Calculations on LiYSeS (R3m) with r²SCAN (remark: without LO-TO splitting) yield a highest-frequency Γ mode without LO–TO splitting of 296 1/cm.
Calculations on CuAlTeSe (Cc) with r²SCAN (remark: signs depend on the cell's orientation) yield a piezoelectric constant d31 of 0.2 pC/N, a piezoelectric constant d32 of -0.1 pC/N, a piezoelectric constant d33 of 0.0 pC/N and a piezoelectric constant d35 of 0.0 pC/N.
Calculations on stannite-type copper cadmium tin selenide with r²SCAN yield a ∂P$_{a}$/∂T at constant strain at 300 K of 1.7 MPa/K, a compressive thermal stress along b per unit temperature rise in a fixed cell at 300 K of 1.7 MPa/K and a temperature derivative of thermal pressure in the c direction at 300 K of 1.6 MPa/K.
With r²SCAN, we obtain for Ta2Ni21B6 (Fm-3m) an average on-site force constant of Ta of 185 N/m, an average on-site force constant of Ni of 188 N/m and an average on-site force constant of B of 170 N/m.
With r2SCAN+U, we obtain for Y$_{2}$Co(SO$_{4}$)$_{2}$(TeO$_{3}$)$_{2}$ (P-1) (evaluated at temperature T = 300 K) a frequency at 50% cumulative lattice thermal conductivity for 100 nm grains of 47 1/cm and a frequency at 90% cumulative lattice thermal conductivity for 100 nm grains of 238 1/cm.
With HSE06+SOC, we obtain for p-type conduction in Ag$_{2}$CdSnTe$_{3}$S (Cm) a maximum S²σ/τ at 300 K of 11 ×10¹⁰ W/(m K² s), a maximum S²σ/τ at 600 K of 30 ×10¹⁰ W/(m K² s) and a maximum S²σ/τ at 900 K of 47 ×10¹⁰ W/(m K² s).
With r2SCAN+rVV10, we obtain for SrYAuTe$_{3}$ (P2$_{1}$/m) a gravimetric heat capacity at constant volume (298 K) of 0.194 J/g·K.
With HSE06, we obtain for MnTiTeO$_{6}$ (P-31c) an electronic part of the relative permittivity (ε$_{el}$) of 4.26, a refractive index of 2.06, a double refraction of 0.281, a R (below E$_{g}$) of 0.120 and a high-frequency polarizability α$_{∞}$ of 13.1 Å³ per formula unit.
With r²SCAN, we obtain for ordered Ba$_{0.5}$Sr$_{0.5}$F$_{2}$ (I4$_{1}$/amd) an energy above hull (E$_{hull}$) of 14 meV per atom, a cohesive energy per atom of 5.42 eV/atom and a D$_{calc}$ of 4.64 g/cc.
With r²SCAN, we obtain for SrGa$_{2}$B$_{2}$O$_{7}$ (Cmcm) an electronic part of the relative permittivity (ε$_{el}$) of 3.00, an ionic contribution to the dielectric constant of 5.98, a refractive index of 1.73, a double refraction of 0.071, a R (below E$_{g}$) of 0.072 and a high-frequency polarizability α$_{∞}$ of 13.3 Å³ per formula unit.
Calculations on WO$_{2}$F$_{2}$ (tungsten dioxydifluoride) (Cmcm) (evaluated at temperature T = 300 K) with r2SCAN+rVV10 yield a κ$_{L}$ along a of 9.7 W/mK, a b-direction phonon thermal conductivity k$_{ph}$ of 9.2 W/mK and a κ$_{L}$,c of 1.7 W/mK.
Calculations on p-type conduction in Na$_{2}$CuAs (Cmcm) with r2SCAN+SOC (remark: The undoped crystal's own electrons and holes change the coefficient by 10 μV/K or more up to 10¹⁹ per cm³ at 900 K, and the second set's often at heavier doping and lower temperature too. Those values hang on the gap, and on giving electrons and holes the same relaxation time. r2SCAN usually makes a gap too narrow. HSE06 gives these bands a gap of 1.27 eV) yield a maximum S²σ/τ at 300 K of 19 ×10¹⁰ W/(m K² s), a maximum S²σ/τ at 600 K of 37 ×10¹⁰ W/(m K² s) and a maximum S²σ/τ at 900 K of 51 ×10¹⁰ W/(m K² s).